Within HSE06, zinc-blende GeSi [F4̄3m] is found to have a formation energy of 0.02 eV per atom.
Ge₅P₁₂Se₅ [Pm] was studied in r2SCAN+rVV10, where its formation energy equals -0.08 eV per atom.
Within r2SCAN+rVV10, HgZnSe₂ [I4̄2d] is found to have a formation energy of -0.52 eV per atom.
Within r2SCAN, Zn₄SnP₄ [P4̄m2] is found to have a formation energy of -0.24 eV per atom.
InTi₃N₂ [P6₃/mmc] was studied in r2SCAN, where its formation energy equals -1.45 eV per atom.
InNb₆S₈ [P3̄] was studied in r2SCAN, where its formation energy equals -1.23 eV per atom.
ZnFeGaO₄ [Imma] was studied in r2SCAN+U, where its formation energy equals -1.90 eV per atom.
AgMoIO₆ [P4̄2₁m] was studied in r2SCAN+rVV10, where its formation energy equals -1.10 eV per atom.
Ca₄SnO₆ [R3̄c] was studied in HSE06, where its formation energy equals -2.60 eV per atom.
SrTaNbO4 [Pmc21] was studied in r2SCAN, where its formation energy equals -2.86 eV per atom.
Within r2SCAN, BaWS₄ [I4₁/a] is found to have a formation energy of -1.22 eV per atom.
Within r2SCAN, RbAlGeSiO6 [I41/a] is found to have a formation energy of -2.65 eV per atom.
Within r2SCAN, In₂AlS₄ [Fd3̄m] is found to have a formation energy of -0.80 eV per atom.
Sr₄SnTe₅ [P3̄m1] was studied in r2SCAN+rVV10, where its formation energy equals -1.65 eV per atom.
LaTe₂S [Cmcm] was studied in PBEsol, where its formation energy equals -1.32 eV per atom.
BaLaNbVO₆ [I4̄] was studied in r2SCAN, where its formation energy equals -3.18 eV per atom.
Cd₂Al₂Te₅ [C2] was studied in r2SCAN+rVV10, where its formation energy equals -0.53 eV per atom.
Within r2SCAN+rVV10, ScSe₅ [Cmcm] is found to have a formation energy of -0.70 eV per atom.
Ta2Ir2InSb [I-42d] was studied in r2SCAN, where its formation energy equals -0.56 eV per atom.
Within r2SCAN, Li₂WMo₃N₆ [P6₃/mcm] is found to have a formation energy of -0.74 eV per atom.
Y₅Ga₂Pb₁₃ [P2/m] was studied in r2SCAN, where its formation energy equals -0.37 eV per atom.
Within r2SCAN+U, K₆Cu₅O₆ [Cmmm] is found to have a formation energy of -1.15 eV per atom.
Within r2SCAN+rVV10, Sr(NH₃)₂Te [Fddd] is found to have a formation energy of -0.66 eV per atom.
HgZnGeS4 [I-4] was studied in r2SCAN+rVV10, where its formation energy equals -0.49 eV per atom.
In the lab, ZrSi (FeB type, Pnma) shows a formation enthalpy of -37 kcal/mol (298 K). Within r2SCAN, ZrSi [Fm-3m] is found to have a formation energy of -0.75 eV per atom.
Within r2SCAN+rVV10, Na8CaPdSc4O12 [P-1] is found to have a formation energy of -2.60 eV per atom.
LaYMgSiO6 [P21] was studied in HSE06, where its formation energy equals -3.26 eV per atom.
NiAu6 [R-3m] was studied in r2SCAN, where its formation energy equals 0.09 eV per atom.
When LaBi (Fm-3m) is measured, the formation enthalpy is -53 kcal/mol (NaCl type). rock-salt lanthanum bismuthide was studied in r2SCAN+rVV10, where its formation energy equals -1.30 eV per atom.
Within r2SCAN, Sc₆Fe₁₇Ga₆Sb [Fm3̄m] is found to have a formation energy of -0.19 eV per atom.
Within r2SCAN, Na₇LuSeS [P3m1] is found to have a formation energy of -0.76 eV per atom.
Within r2SCAN, Nb₅BeSi₂ [I4/mcm] is found to have a formation energy of -0.50 eV per atom.